{"formula": "La2NpO6", "sg": "C2/m", "xc": "r2SCAN shifted to the HSE06 gap", "refractive index nb at 589 nm": 2.25, "refractive index n in the crystallographic c direction at λ = 589 nm": 2.28, "index of refraction along a at a wavelength of 589 nm": 2.71}